DFT results

| Formula | System | Theory | Rh 3d5/2 binding energy (referenced to the Fermi level, calibrated to one measured line) [eV] | ΔBE(Rh 3d5/2) vs. the substrate peak [eV] |
|---|---|---|---|---|
| bare Rh(111) | surface Rh atom (bonded to 9 Rh, and to N of the adsorbate; 0.2 Å above the adsorbate-free surface's top heavy atom) beside intact adsorbed N2, coverage 1.01 per nm² | RPBE ΔSCF on r2SCAN+rVV10 geometries | 307.37 | 0.15 |